Calculated properties

## KIn2Sn2Br7 [Imm2, no. 44]
r²SCAN+rVV10 results
absolute value of the nuclear quadrupole coupling constant of indium: 105 MHz
position of the highest-frequency peak in the indium NQR spectrum: 17.5 MHz
main component V_zz of the EFG tensor at Sn: -8.37 ×10²¹ V/m²
EFG asymmetry parameter η at the Sn site: 0.72

## MgNi4As2 [P42/mnm, no. 136]
DFT-r2SCAN results
absolute value of the nuclear quadrupole coupling constant of nickel: 6.30 MHz
position of the highest-frequency peak in the nickel NQR spectrum: 3.21 MHz
main component V_zz of the EFG tensor at As: 5.58 ×10²¹ V/m²
EFG asymmetry parameter η at the As site: 0.48
absolute value of the nuclear quadrupole coupling constant of arsenic: 41.9 MHz
position of the highest-frequency peak in the arsenic NQR spectrum: 21.8 MHz